First-principles data

We ran r²SCAN on a Zn atom (bonded to 4 O; 3.53 Å from the defect) at an O vacancy holding one H (charge +1; as H on metal; the missing O was bonded to 4 Zn; nearest metals Zn at 1.8 Å, Zn at 1.9 Å, Zn at 1.9 Å, Zn at 2.7 Å and Ga at 3.8 Å) in amorphous Ga-Zn oxide (Ga:Zn = 1:5) (remark: not checked against measurements; a learned potential made the glass; without the cell's charged background, about 0.2 eV higher per unit of positive charge; with the core hole its sign may differ) and found that its initial-state ΔBE(Zn 1s) vs. the Zn mean in the defect-free film is 0.03 eV and its initial-state contribution to the Zn 1s binding energy shift, referenced to the same atom with no defect present is 0.06 eV.
We ran r²SCAN on a Zn atom (bonded to 3 O; 3.22 Å from the defect) at interstitial H (charge -1; as H on metal; nearest metals Zn at 1.7 Å, Ga at 1.8 Å, In at 2.6 Å, Ga at 3.2 Å and Zn at 3.2 Å) in non-crystalline In–Ga–Zn oxide with [In]:[Ga]:[Zn] = 3:1:2 (remark: not checked against measurements; a learned potential made the glass; usually not the lowest form at this charge; without the cell's charged background, about 0.2 eV higher per unit of positive charge; with the core hole its sign may differ) and found that its initial-state ΔBE(Zn 1s) vs. the Zn mean in the defect-free film is 0.61 eV and its initial-state contribution to the Zn 1s binding energy shift, referenced to the same atom with no defect present is -0.11 eV.
When a Zn atom (neighbours O at 1.92, 1.94, 2.03 and 2.08 Å; nearest metal Ga at 3.07 Å) in amorphous Ga-Zn mixed oxide with a molar Ga-to-Zn ratio of 5:1 (defect-free quenched configuration #2) is calculated with r²SCAN (remark: not checked against measurements; a learned potential made the glass), the initial-state ΔBE(Zn 1s) vs. the Zn mean in the defect-free film is -0.14 eV.
We ran r²SCAN on a Zn atom (bonded to 4 O; 3.98 Å from the defect) (the lower in shift of 2 such) at interstitial H (charge +1; as a hydroxyl; nearest metals Zn at 2.3 Å, In at 2.6 Å, In at 2.8 Å, In at 2.9 Å and Zn at 3.2 Å) in amorphous In-Zn mixed oxide with a molar In-to-Zn ratio of 1:2 (remark: not checked against measurements; a learned potential made the glass; without the cell's charged background, about 0.2 eV higher per unit of positive charge; with the core hole its sign may differ) and found that its initial-state ΔBE(Zn 1s) vs. the Zn mean in the defect-free film is 0.07 eV and its initial-state contribution to the Zn 1s binding energy shift, referenced to the same atom with no defect present is 0.01 eV.